Calculated properties

1. zinc-blende GaP, complex of Mg on the Ga site and Zn on the Ga site, charge -1, spin 1/2, about Cs symmetry, nucleus: P with 3 Ga at 2.33 to 2.35 Å and 1 Mg at 2.48 Å, 4.05 Å from the atom with the most spin: PBEsol on HSE06 geometries (remark: probably depends on the cell's size; the isotropic part lacks core polarization; in a test radical the isotropic part was over 25% off the all-electron value) isotropic ³¹P hyperfine coupling a 18.9 MHz, axial ³¹P hyperfine coupling b (A∥ = a + 2b) 17.4 MHz
2. ZB InP, complex of O on the P site and Si on the In site, charge +1, spin 1/2, about Cs symmetry, nucleus: P with 4 In at 2.54 to 2.57 Å, 2.54 Å from the atom with the most spin, mean of 2 alike: HSE06 (remark: this charge is never the stable one; the isotropic part lacks core polarization) isotropic ³¹P hyperfine coupling a 71.1 MHz, axial ³¹P hyperfine coupling b (A∥ = a + 2b) 15.7 MHz